Formula  Symmetry  Case  Theory  Remark  Result
dicopper trioxide  Cmmm, orthorhombic  Cu-site Ni (site 2 of 3), site fraction 1/12  r²SCAN  -  N(E) within ~0.4 eV of E_F 0.403 states/eV per atom; spin polarization near the Fermi level -5.78 %; M_tot per cell 7.899 μB; largest single-site spin moment (m_max) 0.691 μB
Ti13Co2  P-1, triclinic  neutral Ti vacancy (site 2 of 7), cell size N_atoms = 30  GGA-PBEsol  -  N(E) within ~0.4 eV of E_F 1.389 states/eV per atom
B2 nickel monoaluminide  Pm-3m, cubic  -  r2SCAN-L  -  N(E) within ~0.4 eV of E_F 0.458 states/eV per atom
LaAu9Zn3  P-1, triclinic  neutral Zn vacancy (6-fold site), cell size N_atoms = 26  SOGGA  -  N(E) within ~0.4 eV of E_F 0.343 states/eV per atom
LaTiGe3  P63/mmc, hexagonal  -  GGA-PBEsol  -  N(E) within ~0.4 eV of E_F 0.321 states/eV per atom
ScZrGa4  F-43m, cubic  -  HSE  -  N(E) within ~0.4 eV of E_F 0.331 states/eV per atom
GaAl2C  P63/mmc, hexagonal  -  r²SCAN  -  N(E) within ~0.4 eV of E_F 0.218 states/eV per atom
Au4Cu3In  Fmmm, orthorhombic  -  GGA-PBEsol  -  N(E) within ~0.4 eV of E_F 0.316 states/eV per atom
Ce2CoIr3B4C2  C222, orthorhombic  -  r²SCAN  -  N(E) within ~0.4 eV of E_F 0.880 states/eV per atom; energy of mixing ΔE_mix (reference states: CeIr2B2C and CeCo2B2C, both in space group I4/mmm) 0.565 meV atom⁻¹
Ba2IrCu  R3m, rhombohedral  neutral Ir vacancy, cell size N_atoms = 28  DFT-LDA  -  N(E) within ~0.4 eV of E_F 0.739 states/eV per atom
Mg3LaAl8  P3  neutral Al vacancy (site 1 of 4), 36-atom cell  r2SCAN+SOC  -  N(E) within ~0.4 eV of E_F 0.421 states/eV per atom
Cu3SbTe4  Fmm2, orthorhombic  -  HSE  -  N(E) within ~0.4 eV of E_F 0.171 states/eV per atom
Ta5MoN6  P31m, trigonal  -  HSE  -  N(E) within ~0.4 eV of E_F 0.209 states/eV per atom
Mn4N3  I4/mmm, tetragonal  Mn-site Sn (5-fold site), site fraction 1/20  GGA-PBEsol  -  N(E) within ~0.4 eV of E_F 0.587 states/eV per atom; spin polarization near the Fermi level 20.58 %; M_tot per cell 0.254 μB; largest single-site spin moment (m_max) 2.635 μB
Ti3Al3Si2C4  P-3m1, trigonal  neutral antisite Ti on the Al sublattice (6-fold site), cell size N_atoms = 48  GGA-PBEsol  -  N(E) within ~0.4 eV of E_F 0.239 states/eV per atom
TaNbV2N4  P-6m2, hexagonal  N-site F (next to 3 Ta and 3 V), site fraction 1/16  vdW-DF-cx  -  N(E) within ~0.4 eV of E_F 0.416 states/eV per atom; spin polarization near the Fermi level 14.11 %; M_tot per cell 1.559 μB; largest single-site spin moment (m_max) 0.587 μB
La2Rh3AuGa4  P-4m2  neutral Ga vacancy (site 1 of 3), 30-atom cell  WC  -  N(E) within ~0.4 eV of E_F 0.650 states/eV per atom
anticotunnite magnesium silicide  -  Si-site Al, site fraction 1/16  vdW-DF2  -  N(E) within ~0.4 eV of E_F 0.251 states/eV per atom
titanium disilicide  P3212, trigonal  Si-site Ag, site fraction 1/18  SOGGA  -  N(E) within ~0.4 eV of E_F 0.527 states/eV per atom
Nb5Ge  Cmmm, orthorhombic  neutral Nb vacancy (site 1 of 3), cell size N_atoms = 24  GGA-PBEsol  -  N(E) within ~0.4 eV of E_F 0.849 states/eV per atom
Ba2Pt3AuGa4  P-4m2, tetragonal  neutral Au self-interstitial, cell size N_atoms = 30  HSE  -  N(E) within ~0.4 eV of E_F 0.406 states/eV per atom
Zr3Nb2Ge3  P63/mcm  neutral Nb vacancy, 32-atom cell  optB88-vdW  -  N(E) within ~0.4 eV of E_F 0.572 states/eV per atom
CrRu2Zn  P4/mmm, tetragonal  neutral antisite Cr on the Zn sublattice, cell size N_atoms = 32  GGA-PBEsol  doubtful  N(E) within ~0.4 eV of E_F 0.930 states/eV per atom; spin polarization near the Fermi level 5.19 %; M_tot per cell 3.576 μB; largest single-site spin moment (m_max) 1.041 μB
Co4Rh2Ni5  P1, triclinic  -  HSE  -  N(E) within ~0.4 eV of E_F 0.309 states/eV per atom; spin polarization near the Fermi level -30.57 %; largest single-site spin moment (m_max) 2.221 μB